Calculations on MoWS6 [P4cc] with rVV10 yield an enthalpy of formation of -0.5 eV atom⁻¹. Calculations on CuSnO2 [P63/mmc] with LDA (remark: doubtful) yield an enthalpy of formation of -0.8 eV atom⁻¹. With r2SCAN, we obtain for SrMgLaIn [P4mm] an enthalpy of formation of -0.3 eV atom⁻¹. With OFR2, we obtain for Nb₆AlSn [Pm3̄] an enthalpy of formation of -0.2 eV atom⁻¹.